Relaxed structures from a DFT study of SiHCl3 adsorbed on Co/Si-terminated CoSi(100) precovered with 3.4 CH2CHCH2 per nm²

They can include metastable forms and reference structures, such as a clean host or a free molecule. Learned potentials proposed many of the starting structures, and made any amorphous part.

A slab (C12Cl3Co48H21Si49), relaxed in rev-vdW-DF2 with the first 48 atoms held:
133
Lattice="12.4992 0 0 -3.1248 9.3744 0 0 0 27.5" pbc="T T F"
Co 0 2.219 6
Co 6.25 2.219 6
Co 3.125 5.344 6
Co 9.374 5.344 6
Co 0 8.469 6
Co 6.25 8.469 6
Si 0.983 0 6.055
Si 7.232 0 6.055
Si 4.107 3.125 6.055
Si 10.357 3.125 6.055
Si 0.983 6.25 6.055
Si 7.232 6.25 6.055
Si 4.687 0.58 6.874
Si 10.937 0.58 6.874
Co 2.468 1.562 6.929
Co 8.718 1.562 6.929
Si 1.562 3.704 6.874
Si 7.812 3.704 6.874
Co -0.657 4.687 6.929
Co 5.593 4.687 6.929
Si -1.562 6.829 6.874
Si 4.687 6.829 6.874
Co 2.468 7.812 6.929
Co 8.718 7.812 6.929
Co 4.687 2.468 8.21
Co 10.937 2.468 8.21
Co 1.562 5.593 8.21
Co 7.812 5.593 8.21
Co -1.562 8.718 8.21
Co 4.687 8.718 8.21
Si 0.58 1.562 8.264
Si 6.829 1.562 8.264
Si 3.704 4.687 8.264
Si 9.954 4.687 8.264
Si 0.58 7.812 8.264
Si 6.829 7.812 8.264
Co 5.344 0 9.138
Co 11.594 0 9.138
Si 3.125 0.983 9.084
Si 9.374 0.983 9.084
Co 2.219 3.125 9.138
Co 8.469 3.125 9.138
Si 0 4.107 9.084
Si 6.25 4.107 9.084
Co -0.906 6.25 9.138
Co 5.344 6.25 9.138
Si 3.125 7.232 9.084
Si 9.374 7.232 9.084
Co 0.017 2.217 10.416
Co 6.268 2.241 10.42
Co 3.152 5.351 10.413
Co 9.379 5.362 10.419
Co 0.013 8.481 10.412
Co 6.278 8.479 10.42
Si 7.24 0.018 10.475
Si 4.118 3.121 10.493
Si 10.346 3.119 10.484
Si 7.23 6.245 10.517
Si 0.989 6.265 10.463
Si -2.143 9.355 10.508
Si 10.961 0.528 11.319
Si 4.692 0.55 11.342
Co 2.463 1.533 11.345
Si 1.594 3.699 11.262
Si 7.825 3.686 11.321
Co -0.688 4.71 11.307
Si -1.543 6.804 11.301
Si 4.717 6.815 11.302
Co 2.462 7.822 11.294
Co 8.718 1.534 11.381
Co 5.592 4.664 11.414
Co 8.743 7.759 11.412
Co 1.613 5.608 12.542
Co 4.734 8.718 12.543
Co 4.69 2.416 12.576
Co 10.939 2.418 12.559
Co 7.832 5.564 12.603
Co -1.514 8.612 12.605
Si 0.596 1.464 12.807
Si 3.715 4.628 12.833
Si 0.615 7.792 12.833
Si 6.822 1.525 12.864
Si 9.977 4.67 12.895
Si 6.845 7.759 12.877
Si 0.031 3.912 13.269
Co 2.136 3.082 13.399
Si 3.199 7.162 13.372
Co 8.511 3.043 13.454
Co 5.267 6.212 13.525
Co 8.536 9.252 13.481
Si 9.502 0.839 13.6
Si 3.127 0.964 13.598
Si 6.361 3.976 13.618
Co 2.284 9.203 13.556
Co -0.683 6.042 13.667
Si 9.544 7.034 13.678
H -0.806 6.753 15.004
C 12.142 0.402 15.429
C 8.952 0.969 15.443
C 8.304 2.311 15.415
C 9.065 3.486 15.393
C 5.743 4.072 15.447
C 4.884 5.29 15.393
C 1.258 9.16 15.441
C 3.299 0.791 15.496
H 10.146 3.415 15.51
C 5.434 6.571 15.55
C 9.088 7.247 15.534
H 0.927 8.133 15.543
C 8.351 8.546 15.476
C 5.736 0.074 15.591
H 0.722 0.418 15.559
H 3.812 5.155 15.552
Si 0.242 5.327 15.56
H 8.254 0.166 15.7
H 11.644 1.328 15.718
H 7.272 2.375 15.746
H 5.182 3.175 15.743
Cl 1.512 3.398 15.651
H 8.633 4.424 15.741
H 7.298 8.524 15.75
H 6.484 6.648 15.836
H 6.019 1.087 15.87
H 3.631 1.755 15.906
H 8.472 6.423 15.919
H 4.805 7.396 15.882
H 3.282 8.66 15.934
H 2.428 0.438 16.061
H 6.584 4.222 16.143
H 10.004 7.308 16.141
H 9.79 0.955 16.152
Cl 1.775 6.322 16.626
Cl -0.998 4.865 17.187

A slab (C12Cl3Co48H21Si49), relaxed in rev-vdW-DF2 with the first 48 atoms held:
133
Lattice="12.4992 0 0 -3.1248 9.3744 0 0 0 27.5" pbc="T T F"
Co 0 2.219 6
Co 6.25 2.219 6
Co 3.125 5.344 6
Co 9.374 5.344 6
Co 0 8.469 6
Co 6.25 8.469 6
Si 0.983 0 6.055
Si 7.232 0 6.055
Si 4.107 3.125 6.055
Si 10.357 3.125 6.055
Si 0.983 6.25 6.055
Si 7.232 6.25 6.055
Si 4.687 0.58 6.874
Si 10.937 0.58 6.874
Co 2.468 1.562 6.929
Co 8.718 1.562 6.929
Si 1.562 3.704 6.874
Si 7.812 3.704 6.874
Co -0.657 4.687 6.929
Co 5.593 4.687 6.929
Si -1.562 6.829 6.874
Si 4.687 6.829 6.874
Co 2.468 7.812 6.929
Co 8.718 7.812 6.929
Co 4.687 2.468 8.21
Co 10.937 2.468 8.21
Co 1.562 5.593 8.21
Co 7.812 5.593 8.21
Co -1.562 8.718 8.21
Co 4.687 8.718 8.21
Si 0.58 1.562 8.264
Si 6.829 1.562 8.264
Si 3.704 4.687 8.264
Si 9.954 4.687 8.264
Si 0.58 7.812 8.264
Si 6.829 7.812 8.264
Co 5.344 0 9.138
Co 11.594 0 9.138
Si 3.125 0.983 9.084
Si 9.374 0.983 9.084
Co 2.219 3.125 9.138
Co 8.469 3.125 9.138
Si 0 4.107 9.084
Si 6.25 4.107 9.084
Co -0.906 6.25 9.138
Co 5.344 6.25 9.138
Si 3.125 7.232 9.084
Si 9.374 7.232 9.084
Co 0.019 2.22 10.419
Co 6.266 2.237 10.417
Co 3.147 5.349 10.414
Co 9.382 5.361 10.419
Co 0.013 8.477 10.41
Co 6.28 8.485 10.422
Si 7.238 0.023 10.47
Si 4.12 3.117 10.489
Si 10.346 3.12 10.486
Si 0.987 6.266 10.469
Si 7.234 6.251 10.511
Si -2.141 9.353 10.508
Si 4.685 0.543 11.344
Si 10.964 0.537 11.316
Si 1.596 3.696 11.267
Si 7.813 3.702 11.311
Co -0.68 4.696 11.329
Si -1.538 6.79 11.306
Si 4.712 6.827 11.288
Co 2.457 7.822 11.299
Co 2.462 1.529 11.356
Co 8.713 1.548 11.379
Co 5.6 4.679 11.384
Co 8.744 7.766 11.402
Co 4.734 8.729 12.538
Co 4.684 2.413 12.573
Co 10.935 2.418 12.561
Co 1.608 5.611 12.55
Co 7.832 5.585 12.607
Co -1.513 8.59 12.596
Si 0.613 1.464 12.829
Si 6.824 1.537 12.849
Si 3.727 4.649 12.77
Si 9.973 4.66 12.885
Si 0.607 7.759 12.882
Si 6.848 7.782 12.851
Si 0.062 3.862 13.291
Co 2.192 3.083 13.411
Co 8.447 3.082 13.448
Si 3.214 7.168 13.381
Co 5.281 6.238 13.529
Co 2.293 9.225 13.525
Co 8.539 9.27 13.475
Si 3.127 0.942 13.611
Si 9.493 0.865 13.596
Si 6.298 3.991 13.623
Co -0.672 5.941 13.741
Si 9.538 7.056 13.673
H -1.176 6.223 15.144
C 12.158 0.466 15.409
C 8.258 2.325 15.396
C 8.852 3.593 15.384
C 1.379 9.103 15.429
C 3.167 0.396 15.453
C 5.677 0.477 15.478
C 9.034 1.056 15.455
H 9.923 3.681 15.52
C 5.704 4.22 15.465
C 5.753 5.713 15.466
C 4.619 6.542 15.508
C 9.151 7.324 15.546
C 8.378 8.601 15.481
H 0.736 0.5 15.555
H 5.569 1.554 15.608
Cl 2.046 3.767 15.607
H 4.676 3.849 15.568
Si 0.232 5.195 15.647
H 11.659 1.397 15.672
H 7.216 2.259 15.679
H 8.28 4.458 15.721
H 6.722 6.166 15.689
H 1.419 8.055 15.695
H -0.75 9.045 15.674
H 8.444 0.213 15.836
H 3.653 6.095 15.772
H 4.741 7.583 15.811
H 7.327 8.558 15.767
H 6.587 0.028 15.872
H 8.606 6.495 16.014
H 9.923 1.169 16.087
H -2.399 7.454 16.089
H 3.112 1.232 16.168
H 6.328 3.78 16.256
Cl -0.823 3.926 16.967
Cl 1.056 6.403 17.168

A slab (C12Cl3Co48H21Si49), relaxed in rev-vdW-DF2 with the first 48 atoms held:
133
Lattice="12.4992 0 0 -3.1248 9.3744 0 0 0 27.5" pbc="T T F"
Co 0 2.219 6
Co 6.25 2.219 6
Co 3.125 5.344 6
Co 9.374 5.344 6
Co 0 8.469 6
Co 6.25 8.469 6
Si 0.983 0 6.055
Si 7.232 0 6.055
Si 4.107 3.125 6.055
Si 10.357 3.125 6.055
Si 0.983 6.25 6.055
Si 7.232 6.25 6.055
Si 4.687 0.58 6.874
Si 10.937 0.58 6.874
Co 2.468 1.562 6.929
Co 8.718 1.562 6.929
Si 1.562 3.704 6.874
Si 7.812 3.704 6.874
Co -0.657 4.687 6.929
Co 5.593 4.687 6.929
Si -1.562 6.829 6.874
Si 4.687 6.829 6.874
Co 2.468 7.812 6.929
Co 8.718 7.812 6.929
Co 4.687 2.468 8.21
Co 10.937 2.468 8.21
Co 1.562 5.593 8.21
Co 7.812 5.593 8.21
Co -1.562 8.718 8.21
Co 4.687 8.718 8.21
Si 0.58 1.562 8.264
Si 6.829 1.562 8.264
Si 3.704 4.687 8.264
Si 9.954 4.687 8.264
Si 0.58 7.812 8.264
Si 6.829 7.812 8.264
Co 5.344 0 9.138
Co 11.594 0 9.138
Si 3.125 0.983 9.084
Si 9.374 0.983 9.084
Co 2.219 3.125 9.138
Co 8.469 3.125 9.138
Si 0 4.107 9.084
Si 6.25 4.107 9.084
Co -0.906 6.25 9.138
Co 5.344 6.25 9.138
Si 3.125 7.232 9.084
Si 9.374 7.232 9.084
Co 0.02 2.218 10.41
Co 6.268 2.217 10.413
Co 3.143 5.367 10.421
Co 9.395 5.361 10.411
Co 0.017 8.479 10.422
Co 6.266 8.479 10.428
Si 4.11 3.131 10.469
Si 10.36 3.126 10.467
Si 0.985 6.255 10.496
Si 7.236 6.254 10.494
Si -2.145 9.368 10.503
Si 4.106 9.365 10.512
Si 4.721 0.564 11.31
Si 10.967 0.562 11.315
Co 2.465 1.562 11.325
Co 8.715 1.561 11.329
Si 1.575 3.669 11.338
Si 7.82 3.665 11.322
Co -0.649 4.641 11.304
Co 5.6 4.641 11.311
Si -1.554 6.822 11.282
Si 4.703 6.823 11.293
Co 2.48 7.79 11.413
Co 8.724 7.792 11.4
Co 7.838 5.525 12.547
Co 4.732 2.482 12.552
Co 10.989 2.486 12.551
Co 1.58 5.541 12.557
Co -1.544 8.721 12.612
Co 4.72 8.723 12.632
Si 0.587 1.561 12.836
Si 3.703 4.654 12.836
Si 9.97 4.651 12.813
Si 0.609 7.788 12.849
Si 6.842 1.558 12.863
Si 6.872 7.789 12.866
Co -0.881 6.2 13.308
Co 5.386 6.186 13.313
Si 3.212 0.897 13.398
Si 9.47 0.918 13.417
Co 2.194 9.337 13.526
Co 2.297 2.951 13.569
Co 8.53 2.988 13.575
Si 0.045 4.077 13.579
Si 6.299 4.057 13.584
Si 3.266 7.077 13.61
Si 9.485 7.069 13.584
Co 8.452 9.355 13.562
C 1.918 8.428 15.438
C 5.606 0.332 15.542
C 1.378 2.944 15.506
C 7.982 3.777 15.457
C 0.178 3.851 15.495
C 6.485 3.931 15.502
C 2.745 7.18 15.471
C 9.088 7.23 15.464
C 9.156 8.723 15.471
C 11.173 0.193 15.61
C 8.678 2.57 15.618
C 2.705 3.396 15.551
H 8.553 4.702 15.551
H 0.842 8.313 15.604
H -2.34 9.149 15.576
H 1.184 1.894 15.739
H 2.917 4.455 15.701
H 8.078 6.862 15.703
H 6.671 0.412 15.772
H 2.166 6.305 15.791
H 4.991 1.172 15.87
H 11.334 1.232 15.901
H 9.729 2.616 15.906
H 3.491 2.721 15.895
H 5.978 3.043 15.903
H -0.713 3.397 15.949
H 7.09 9.137 15.922
H 8.148 1.676 15.957
H 0.371 4.818 15.984
H 6.16 4.825 16.056
H 9.837 6.744 16.106
H 3.641 7.283 16.106
Cl -0.31 7.162 17.955
Cl 9.964 4.713 18.414
Si -1.844 6.497 19.138
Cl 9.147 7.875 19.126
H -1.351 6.312 20.516

A slab (C12Co48H20Si48), relaxed in rev-vdW-DF2 with the first 48 atoms held:
128
Lattice="12.4992 0 0 -3.1248 9.3744 0 0 0 27.5" pbc="T T F"
Co 0 2.219 6
Co 6.25 2.219 6
Co 3.125 5.344 6
Co 9.374 5.344 6
Co 0 8.469 6
Co 6.25 8.469 6
Si 0.983 0 6.055
Si 7.232 0 6.055
Si 4.107 3.125 6.055
Si 10.357 3.125 6.055
Si 0.983 6.25 6.055
Si 7.232 6.25 6.055
Si 4.687 0.58 6.874
Si 10.937 0.58 6.874
Co 2.468 1.562 6.929
Co 8.718 1.562 6.929
Si 1.562 3.704 6.874
Si 7.812 3.704 6.874
Co -0.657 4.687 6.929
Co 5.593 4.687 6.929
Si -1.562 6.829 6.874
Si 4.687 6.829 6.874
Co 2.468 7.812 6.929
Co 8.718 7.812 6.929
Co 4.687 2.468 8.21
Co 10.937 2.468 8.21
Co 1.562 5.593 8.21
Co 7.812 5.593 8.21
Co -1.562 8.718 8.21
Co 4.687 8.718 8.21
Si 0.58 1.562 8.264
Si 6.829 1.562 8.264
Si 3.704 4.687 8.264
Si 9.954 4.687 8.264
Si 0.58 7.812 8.264
Si 6.829 7.812 8.264
Co 5.344 0 9.138
Co 11.594 0 9.138
Si 3.125 0.983 9.084
Si 9.374 0.983 9.084
Co 2.219 3.125 9.138
Co 8.469 3.125 9.138
Si 0 4.107 9.084
Si 6.25 4.107 9.084
Co -0.906 6.25 9.138
Co 5.344 6.25 9.138
Si 3.125 7.232 9.084
Si 9.374 7.232 9.084
Co 0.01 2.212 10.409
Co 6.267 2.24 10.424
Co 3.148 5.351 10.42
Co 9.379 5.359 10.419
Co 0.02 8.475 10.403
Co 6.278 8.489 10.419
Si 7.24 0.023 10.476
Si 4.112 3.118 10.504
Si 10.345 3.114 10.488
Si 7.231 6.249 10.508
Si 0.986 6.25 10.482
Si -2.144 9.361 10.494
Si 4.696 0.546 11.348
Si 10.962 0.549 11.319
Co 2.474 1.517 11.316
Si 1.568 3.694 11.275
Si 7.825 3.686 11.331
Co -0.642 4.638 11.285
Si -1.55 6.795 11.29
Si 4.724 6.82 11.299
Co 2.462 7.816 11.306
Co 8.717 1.542 11.39
Co 5.593 4.665 11.407
Co 8.734 7.779 11.39
Co 4.741 8.729 12.542
Co 4.699 2.41 12.586
Co 10.961 2.45 12.566
Co 1.622 5.615 12.585
Co 7.821 5.578 12.595
Co -1.506 8.676 12.568
Si 0.604 1.536 12.816
Si 3.744 4.647 12.837
Si 9.964 4.678 12.841
Si 0.606 7.823 12.841
Si 6.826 1.527 12.872
Si 6.859 7.785 12.861
Co 2.193 3.098 13.34
Co -0.837 6.143 13.339
Si 0.093 4.026 13.428
Si 3.227 7.158 13.37
Co 8.519 3.058 13.478
Co 5.307 6.22 13.519
Co 8.554 9.292 13.47
Si 9.519 0.863 13.605
Si 3.137 0.953 13.602
Si 6.366 3.984 13.63
Si 9.539 7.089 13.614
Co 2.303 9.182 13.588
C 12.179 0.497 15.397
C 8.344 2.33 15.446
C 9.086 3.519 15.428
C 5.694 4.075 15.449
C 4.912 5.351 15.403
H 0.752 0.634 15.508
C 3.269 0.612 15.505
C 8.977 0.978 15.454
H 10.173 3.49 15.54
C 5.57 6.586 15.53
C 9.307 7.324 15.528
C 8.506 8.584 15.479
C 1.279 9.013 15.466
C 5.738 0.028 15.617
H 3.835 5.297 15.593
H 1.017 7.959 15.598
H 8.255 0.189 15.685
H 11.592 1.368 15.684
H 5.069 3.202 15.681
H 7.453 8.485 15.744
H 7.306 2.385 15.767
H 8.616 4.446 15.759
H 6.633 6.575 15.781
H 5.947 1.063 15.892
H 5.026 7.47 15.861
H 2.377 0.174 15.967
H 3.53 1.539 16.038
H 8.784 6.496 16.023
H -2.2 7.453 15.988
H 3.342 8.671 15.965
H 9.806 0.918 16.171
H 6.507 4.145 16.19
